According to PET-OMAD-S (machine-learned potential), Zn₇HgSe₆Te₂ (space group Amm2, no. 38) has a shear modulus (Hill average) of 23.99 GPa and a Young's modulus (Hill average) of 63.04 GPa.